Computed values

At the PBEsol level, polar orthorhombic (Pca21) Hf0.25Zr0.75O2 with Ce on 6.25% of the cation sites (stress-free, one quasi-random Zr23Hf7Ce2O64 cell, single domain, axis 1 the long one and 3 along the polarization as counted from fluorite) (remark: not checked against measurements) shows an elastic tensor component C11 of 359 GPa, an elastic tensor component C22 of 374 GPa, an elastic tensor component C33 of 362 GPa, an elastic tensor component C23 of 129 GPa, an elastic tensor component C13 of 115 GPa and an elastic tensor component C12 of 147 GPa.
At the r²SCAN level, Al₀.₇₅Sc₀.₂₅N (wurtzite), Zn content 8.33% and Si content 8.33% of cation sites (unstressed single-domain crystal, disorder represented by a single Al₂₈Sc₁₂Si₄Zn₄N₄₈ quasirandom cell) (remark: not checked against measurements) shows an elastic tensor component C11 of 321 GPa, an elastic tensor component C12 of 144 GPa, an elastic tensor component C13 of 124 GPa, an elastic tensor component C33 of 257 GPa and an elastic tensor component C44 of 99 GPa.
According to r²SCAN, GaN (wurtzite), Zn content 12.5% and Sn content 12.5% of cation sites (unstressed single-domain crystal, disorder represented by a single Ga₃₆Zn₆Sn₆N₄₈ quasirandom cell) (remark: not checked against measurements) has an elastic tensor component C11 of 324 GPa, an elastic tensor component C12 of 126 GPa, an elastic tensor component C13 of 94 GPa, an elastic tensor component C33 of 346 GPa and an elastic tensor component C44 of 85 GPa.
According to HSE06, wurtzite Zn0.67Mg0.33O with Sr on 8.33% of the cation sites (stress-free, one quasi-random Zn28Mg16Sr4O48 cell, single domain) (remark: not checked against measurements) has an elastic tensor component C11 of 183 GPa, an elastic tensor component C12 of 105 GPa, an elastic tensor component C13 of 92 GPa, an elastic tensor component C33 of 169 GPa and an elastic tensor component C44 of 42 GPa.
According to r2SCAN+rVV10, polar orthorhombic (Pca21) Hf0.5Zr0.5O2 with Ca on 3.12% of the cation sites and compensating vacancies on 1.56% of the O sites ((111) film at +3% biaxial strain, one quasi-random Zr16Hf15CaO63 cell, single domain, axis 1 the long one and 3 along the polarization as counted from fluorite) (remark: not checked against measurements) has an elastic tensor component C11 of 242 GPa, an elastic tensor component C22 of 363 GPa, an elastic tensor component C33 of 368 GPa, an elastic tensor component C23 of 109 GPa, an elastic tensor component C13 of 62 GPa and an elastic tensor component C12 of 86 GPa.
At the PBEsol level, wurtzite ZnO with 33.3% Mg on the cation sublattice ((0001) thin film under +2% biaxial strain, one quasirandom Zn₃₂Mg₁₆O₄₈ supercell, monodomain state) (remark: not checked against measurements) shows an elastic tensor component C11 of 190 GPa, an elastic tensor component C12 of 106 GPa, an elastic tensor component C13 of 99 GPa, an elastic tensor component C33 of 145 GPa and an elastic tensor component C44 of 46 GPa.
At the LDA level, GaN (wurtzite), Mg content 8.33% and Ta content 4.17% of cation sites (unstressed single-domain crystal, disorder represented by a single Ga₄₂Mg₄Ta₂N₄₈ quasirandom cell) (remark: not checked against measurements) shows an elastic tensor component C11 of 335 GPa, an elastic tensor component C12 of 134 GPa, an elastic tensor component C13 of 105 GPa, an elastic tensor component C33 of 357 GPa and an elastic tensor component C44 of 88 GPa.
At the r2SCAN+rVV10 level, wurtzite ZnO with 25% Sr on the cation sublattice (unstressed single-domain crystal, disorder represented by a single Zn₃₆Sr₁₂O₄₈ quasirandom cell) (remark: not checked against measurements) shows an elastic tensor component C11 of 131 GPa, an elastic tensor component C12 of 86 GPa, an elastic tensor component C13 of 83 GPa, an elastic tensor component C33 of 145 GPa and an elastic tensor component C44 of 24 GPa.
According to r2SCAN+rVV10, wurtzite GaN with 8.33% Y on the cation sublattice ((0001) thin film under -3% biaxial strain, one quasirandom Ga₄₄Y₄N₄₈ supercell, monodomain state) (remark: not checked against measurements) has an elastic tensor component C11 of 358 GPa, an elastic tensor component C12 of 171 GPa, an elastic tensor component C13 of 126 GPa, an elastic tensor component C33 of 393 GPa and an elastic tensor component C44 of 74 GPa.
At the r2SCAN+rVV10 level, Pca21-phase Hf₀.₅Zr₀.₅O₂ doped with 3.12% Gd and 3.12% Ga (cation-site basis) and containing 1.56% compensating O vacancies (O-site basis) (cell and ions relaxed to zero stress, single Hf₁₅Zr₁₅GdGaO₆₃ SQS cell, single-domain state, 1 along the long axis, 3 along P measured from the fluorite phase) (remark: not checked against measurements) shows an elastic tensor component C11 of 354 GPa, an elastic tensor component C22 of 396 GPa, an elastic tensor component C33 of 391 GPa, an elastic tensor component C23 of 133 GPa, an elastic tensor component C13 of 112 GPa and an elastic tensor component C12 of 149 GPa.
At the LDA level, polar orthorhombic (space group No. 29) Hf₀.₅Zr₀.₅O₂ with Y on 6.25% of cation sites, compensating V_O on 1.56% and uncompensated V_O on 3.12% of O sites (cell and ions relaxed to zero stress, single Hf₁₅Zr₁₅Y₂O₆₁ SQS cell, single-domain state, 1 along the long axis, 3 along P measured from the fluorite phase) (remark: not checked against measurements) shows an elastic tensor component C11 of 376 GPa, an elastic tensor component C22 of 372 GPa, an elastic tensor component C33 of 350 GPa, an elastic tensor component C23 of 129 GPa, an elastic tensor component C13 of 131 GPa and an elastic tensor component C12 of 161 GPa.
According to LDA, wurtzite AlN with 8.33% Sc on the cation sublattice ((0001) thin film under +3% biaxial strain, one quasirandom Al₄₄Sc₄N₄₈ supercell, monodomain state) (remark: not checked against measurements) has an elastic tensor component C11 of 325 GPa, an elastic tensor component C12 of 114 GPa, an elastic tensor component C13 of 120 GPa, an elastic tensor component C33 of 224 GPa and an elastic tensor component C44 of 124 GPa.
According to HSE06, AlN (wurtzite), Mg content 4.17% and Ti content 4.17% of cation sites (unstressed single-domain crystal, disorder represented by a single Al₄₄Mg₂Ti₂N₄₈ quasirandom cell) (remark: not checked against measurements) has an elastic tensor component C11 of 387 GPa, an elastic tensor component C12 of 141 GPa, an elastic tensor component C13 of 114 GPa, an elastic tensor component C33 of 348 GPa and an elastic tensor component C44 of 118 GPa.
At the PBEsol level, N-doped Pca2₁ ZrO₂ with N substituting on 3.12% of the anion sublattice and compensating O vacancies on 1.56% of O sites (Zr₃₂O₆₁N₂ supercell, -2% biaxial strain in the (001) film plane, monodomain, long axis in direction 1 and fluorite-referenced polarization in direction 3) (remark: not checked against measurements) shows an elastic tensor component C11 of 424 GPa, an elastic tensor component C22 of 381 GPa, an elastic tensor component C33 of 406 GPa, an elastic tensor component C23 of 150 GPa, an elastic tensor component C13 of 138 GPa and an elastic tensor component C12 of 195 GPa.
According to r2SCAN+rVV10, polar orthorhombic (Pca21) ZrO2 with Sr on 6.25% of the cation sites and compensating vacancies on 3.12% of the O sites ((001) film at +2% biaxial strain, one quasi-random Zr30Sr2O62 cell, single domain, axis 1 the long one and 3 along the polarization as counted from fluorite) (remark: not checked against measurements) has an elastic tensor component C11 of 236 GPa, an elastic tensor component C22 of 313 GPa, an elastic tensor component C33 of 312 GPa, an elastic tensor component C23 of 95 GPa, an elastic tensor component C13 of 73 GPa and an elastic tensor component C12 of 70 GPa.
At the LDA level, polar Pca2₁ ZrO₂ containing Er on 6.25% of cation sites together with compensating O-site vacancies on 1.56% of O sites (film orientation (001), biaxial strain +2%, alloy model: one Zr₃₀Er₂O₆₃ SQS, domain state: single, tensor axes: 1 = long axis, 3 = P direction from the fluorite reference) (remark: not checked against measurements) shows an elastic tensor component C11 of 303 GPa, an elastic tensor component C22 of 359 GPa, an elastic tensor component C33 of 334 GPa, an elastic tensor component C23 of 115 GPa, an elastic tensor component C13 of 100 GPa and an elastic tensor component C12 of 107 GPa.
At the r2SCAN+rVV10 level, wurtzite AlN with 25% Nd on the cation sublattice (unstressed single-domain crystal, disorder represented by a single Al₃₆Nd₁₂N₄₈ quasirandom cell) (remark: not checked against measurements) shows an elastic tensor component C11 of 263 GPa, an elastic tensor component C12 of 122 GPa, an elastic tensor component C13 of 106 GPa, an elastic tensor component C33 of 277 GPa and an elastic tensor component C44 of 72 GPa.
At the HSE06 level, polar orthorhombic (space group No. 29) HfO₂ with Zr on 25% of cation sites, the dopants arranged to fill adjacent cation planes normal to c in turn (zero stress, Hf₂₄Zr₈O₆₄ supercell, single domain, axis 1 ∥ long axis, axis 3 ∥ P (fluorite reference)) (remark: not checked against measurements) shows an elastic tensor component C11 of 378 GPa, an elastic tensor component C22 of 420 GPa, an elastic tensor component C33 of 411 GPa, an elastic tensor component C23 of 133 GPa, an elastic tensor component C13 of 107 GPa and an elastic tensor component C12 of 144 GPa.
According to r2SCAN+rVV10, wurtzite AlN with 8.33% In on the cation sublattice ((0001) thin film under -2% biaxial strain, one quasirandom Al₄₄In₄N₄₈ supercell, monodomain state) (remark: not checked against measurements) has an elastic tensor component C11 of 422 GPa, an elastic tensor component C12 of 167 GPa, an elastic tensor component C13 of 111 GPa, an elastic tensor component C33 of 427 GPa and an elastic tensor component C44 of 105 GPa.
According to HSE06, polar orthorhombic (Pca21) HfO2 with Al on 12.5% of the cation sites, Ti on 6.25% of the cation sites and compensating vacancies on 3.12% of the O sites (stress-free, one quasi-random Hf26Al4Ti2O62 cell, single domain, axis 1 the long one and 3 along the polarization as counted from fluorite) (remark: not checked against measurements; the polar phase is strongly distorted) has an elastic tensor component C11 of 206 GPa, an elastic tensor component C22 of 368 GPa, an elastic tensor component C33 of 338 GPa, an elastic tensor component C23 of 120 GPa, an elastic tensor component C13 of 35 GPa and an elastic tensor component C12 of 101 GPa.
According to r2SCAN+rVV10, AlN (wurtzite), Mg content 8.33% and Zr content 8.33% of cation sites ((0001) thin film under 0% biaxial strain, one quasirandom Al₄₀Mg₄Zr₄N₄₈ supercell, monodomain state) (remark: not checked against measurements) has an elastic tensor component C11 of 353 GPa, an elastic tensor component C12 of 142 GPa, an elastic tensor component C13 of 116 GPa, an elastic tensor component C33 of 304 GPa and an elastic tensor component C44 of 107 GPa.
According to LDA, AlN (wurtzite), Zn content 8.33% and Si content 8.33% of cation sites ((0001) thin film under -2% biaxial strain, one quasirandom Al₄₀Zn₄Si₄N₄₈ supercell, monodomain state) (remark: not checked against measurements) has an elastic tensor component C11 of 422 GPa, an elastic tensor component C12 of 172 GPa, an elastic tensor component C13 of 118 GPa, an elastic tensor component C33 of 428 GPa and an elastic tensor component C44 of 102 GPa.
According to HSE06, Pca21-phase Hf₀.₅Zr₀.₅O₂ doped with 12.5% Y and 6.25% Ti (cation-site basis) and containing 3.12% compensating O vacancies (O-site basis) (cell and ions relaxed to zero stress, single Hf₁₃Zr₁₃Y₄Ti₂O₆₂ SQS cell, single-domain state, 1 along the long axis, 3 along P measured from the fluorite phase) (remark: not checked against measurements; the polar phase is strongly distorted) has an elastic tensor component C11 of 346 GPa, an elastic tensor component C22 of 395 GPa, an elastic tensor component C33 of 398 GPa, an elastic tensor component C23 of 128 GPa, an elastic tensor component C13 of 103 GPa and an elastic tensor component C12 of 134 GPa.
According to LDA, polar Pca2₁ Hf₀.₅Zr₀.₅O₂ containing Al on 6.25% of cation sites together with compensating O-site vacancies on 1.56% of O sites (film orientation (001), biaxial strain 0%, alloy model: one Hf₁₅Zr₁₅Al₂O₆₃ SQS, domain state: single, tensor axes: 1 = long axis, 3 = P direction from the fluorite reference) (remark: not checked against measurements) has an elastic tensor component C11 of 363 GPa, an elastic tensor component C22 of 400 GPa, an elastic tensor component C33 of 402 GPa, an elastic tensor component C23 of 140 GPa, an elastic tensor component C13 of 119 GPa and an elastic tensor component C12 of 150 GPa.